Compound; Space group; Case; Method; Computed band gap [eV]
Ba₂Sr₇; -; (101̄1) thin film, ~10 Å thick ({811} of the parent cubic lattice); HSE; 0.00
monoclinic ScLaSe₃; P2₁/m; -; revM11; 6.35